First-principles data

We ran transition-state theory on optB88-vdW//r²SCAN+rVV10 on the reaction [C4H9N]H* + HfCl4 → [C4H9N]HfCl3* + HCl at a full inhibitor layer of butylamine (bound by BuNH2 → C4H10N* + ½ H2; 6.1 per nm²) on pristine W(110) (10 Pa gas pressure, 1.48 nm² cell) (remark: not checked against measurements; from a constrained structure, not a true saddle; the final products' energy is unknown; with estimated vibrations) and found that its log10(r_net / s⁻¹) per site at 150 °C, competing reactions neglected is -53.7, its log10(r_net / s⁻¹) per site at 250 °C, competing reactions neglected is -43.6 and its log10(r_net / s⁻¹) per site at 350 °C, competing reactions neglected is -36.7.
When gaseous RhH2Cl (name: chlorodihydridorhodium) is calculated with r²SCAN-D4//ωB97X-D3(BJ) (remark: not checked against measurements; a species has a lower, rearranged form; a ground state's spin is unsure), the adiabatic ionization energy (rearranged cation) is 9.24 eV.